r2SCAN+rVV10 with HSE06 band edges gives the NaI (100)/cubic HfO$_2$ (111) interface a valence band offset of NaI with respect to HfO$_2$ of 1.79 eV and a conduction band offset of NaI with respect to HfO$_2$ of 0.822 eV. r2SCAN+rVV10 with HSE06 band edges gives the ZnSe (100)/ZnGa$_2$Se$_4$ (100) interface a valence band offset of ZnSe with respect to ZnGa$_2$Se$_4$ of 0.120 eV and a conduction band offset of ZnSe with respect to ZnGa$_2$Se$_4$ of 0.0334 eV. r2SCAN+rVV10 with HSE06 band edges gives the InGaO$_3$ (0001)/FeP$_2$ (001) interface a valence band offset of InGaO$_3$ with respect to FeP$_2$ of -2.58 eV and a conduction band offset of InGaO$_3$ with respect to FeP$_2$ of -0.897 eV. r2SCAN+rVV10 with HSE06 band edges gives P-43m Cu3TaSe4(110) on Cc Cu2GeSe3(010) a valence band offset of Cu$_3$TaSe$_4$ with respect to Cu$_2$GeSe$_3$ of -0.0917 eV and a conduction band offset of Cu$_3$TaSe$_4$ with respect to Cu$_2$GeSe$_3$ of 1.82 eV. r2SCAN+rVV10 with HSE06 band edges gives C2/c ZrMo2O8(20-1) on Fd-3m Si(111), fit 2 a valence band offset of ZrMo$_2$O$_8$ with respect to Si of -3.12 eV and a conduction band offset of ZrMo$_2$O$_8$ with respect to Si of 0.0904 eV. r2SCAN+rVV10 with HSE06 band edges gives the GaBO$_3$ (10-14)/SrTiO$_3$ (110) interface a valence band offset of GaBO$_3$ with respect to SrTiO$_3$ of -1.07 eV and a conduction band offset of GaBO$_3$ with respect to SrTiO$_3$ of 1.90 eV. r2SCAN+rVV10 with HSE06 band edges gives the InSe (0001) (P-6m2)/GaS (0001) interface a valence band offset of InSe with respect to GaS of 0.426 eV and a conduction band offset of InSe with respect to GaS of -0.750 eV. r2SCAN+rVV10 with HSE06 band edges predicts that the Li$_2$S (110)/SnO$_2$ (100) interface has a valence band offset of Li$_2$S with respect to SnO$_2$ of 2.17 eV and a conduction band offset of Li$_2$S with respect to SnO$_2$ of 3.65 eV. r2SCAN+rVV10 with HSE06 band edges predicts that the CsAuCl$_3$ (100)/Te (10-10) interface has a valence band offset of CsAuCl$_3$ with respect to Te of -0.898 eV and a conduction band offset of CsAuCl$_3$ with respect to Te of -0.470 eV. r2SCAN+rVV10 with HSE06 band edges gives the KAgO (110)/TiO$_2$ (101) (I4$_1$/amd) interface a valence band offset of KAgO with respect to TiO$_2$ of 0.0606 eV and a conduction band offset of KAgO with respect to TiO$_2$ of -0.572 eV. r2SCAN+rVV10 with HSE06 band edges gives the hexagonal GaN (11-20)/AlGaAs$_2$ (112) [zincblende (110)] interface a valence band offset of GaN with respect to AlGaAs$_2$ of -1.32 eV and a conduction band offset of GaN with respect to AlGaAs$_2$ of 0.129 eV. r2SCAN+rVV10 with HSE06 band edges predicts that Fm-3m BaTe(100) on Pnma Ca2Si(001) has a valence band offset of BaTe with respect to Ca$_2$Si of -1.93 eV and a conduction band offset of BaTe with respect to Ca$_2$Si of -0.558 eV. r2SCAN+rVV10 with HSE06 band edges gives the YN (100)/AlGaAs$_2$ (001) [zincblende (100)] interface a valence band offset of YN with respect to AlGaAs$_2$ of -1.15 eV and a conduction band offset of YN with respect to AlGaAs$_2$ of -1.83 eV. r2SCAN+rVV10 with HSE06 band edges gives Cmc21 Rb2Se3(110) on Pnma GeSe(100) a valence band offset of Rb$_2$Se$_3$ with respect to GeSe of -0.334 eV and a conduction band offset of Rb$_2$Se$_3$ with respect to GeSe of -0.121 eV. r2SCAN+rVV10 with HSE06 band edges gives P42/nmc HgI2(001) on I-42d CdSnAs2(100) a valence band offset of HgI$_2$ with respect to CdSnAs$_2$ of -0.755 eV and a conduction band offset of HgI$_2$ with respect to CdSnAs$_2$ of 0.823 eV. r2SCAN+rVV10 with HSE06 band edges gives the Cu$_3$VSe$_4$ (110)/CuInSe$_2$ (110) interface a valence band offset of Cu$_3$VSe$_4$ with respect to CuInSe$_2$ of 0.266 eV and a conduction band offset of Cu$_3$VSe$_4$ with respect to CuInSe$_2$ of 1.22 eV. r2SCAN+rVV10 with HSE06 band edges gives the ScAlN$_2$ (010) [wurtzite (10-10)]/In$_4$Se$_3$ (010) interface, fit 2 a valence band offset of ScAlN$_2$ with respect to In$_4$Se$_3$ of -1.34 eV and a conduction band offset of ScAlN$_2$ with respect to In$_4$Se$_3$ of 2.25 eV. r2SCAN+rVV10 with HSE06 band edges gives the Ca$_2$SnO$_4$ (010)/rhombohedral MoS$_2$ (0001) interface a valence band offset of Ca$_2$SnO$_4$ with respect to MoS$_2$ of -0.848 eV and a conduction band offset of Ca$_2$SnO$_4$ with respect to MoS$_2$ of 2.22 eV. r2SCAN+rVV10 with HSE06 band edges predicts that the LaAsTe (100)/Cu$_2$HgSiS$_4$ (110) interface, fit 2 has a valence band offset of LaAsTe with respect to Cu$_2$HgSiS$_4$ of 1.50 eV and a conduction band offset of LaAsTe with respect to Cu$_2$HgSiS$_4$ of 0.310 eV. r2SCAN+rVV10 with HSE06 band edges predicts that the Bi$_2$OS$_2$ (001)/CdCl$_2$ (0001) interface has a valence band offset of Bi$_2$OS$_2$ with respect to CdCl$_2$ of 3.34 eV and a conduction band offset of Bi$_2$OS$_2$ with respect to CdCl$_2$ of -0.580 eV. r2SCAN+rVV10 with HSE06 band edges predicts that Ibam SiSe2(110) on F-43m GaAs(100), fit 2 has a valence band offset of SiSe$_2$ with respect to GaAs of -2.37 eV and a conduction band offset of SiSe$_2$ with respect to GaAs of -1.02 eV. r2SCAN+rVV10 with HSE06 band edges predicts that the MgAl$_2$Se$_4$ (0001)/SrZrN$_2$ (10-14) interface has a valence band offset of MgAl$_2$Se$_4$ with respect to SrZrN$_2$ of -1.50 eV and a conduction band offset of MgAl$_2$Se$_4$ with respect to SrZrN$_2$ of -0.685 eV. r2SCAN+rVV10 with HSE06 band edges predicts that the SnSe (010) (Cmcm)/BaZrO$_3$ (100) interface, fit 2 has a valence band offset of SnSe with respect to BaZrO$_3$ of 2.65 eV and a conduction band offset of SnSe with respect to BaZrO$_3$ of -1.54 eV. r2SCAN+rVV10 with HSE06 band edges gives the YTaO$_4$ (010)/YNbO$_4$ (010) interface a valence band offset of YTaO$_4$ with respect to YNbO$_4$ of 0.0162 eV and a conduction band offset of YTaO$_4$ with respect to YNbO$_4$ of 0.465 eV.